DFT results

HSE run on hexagonal lanthana, Al incorporated on the La sublattice (Al(La)), charge -1, spin 1/2, about Cs symmetry, nucleus: La with 7 O at 2.35 to 2.70 Å, 6.81 Å from the atom with the most spin (remark: hardly checked against measurements for such a metal; the cell is far too small for this state; the orbital term is left out, and may be large; the isotropic part lacks core polarization) finished: ¹³⁹La isotropic hyperfine coupling constant = 13.6 MHz, anisotropic ¹³⁹La hyperfine coupling constant b (A∥ = a + 2b) = -0.26 MHz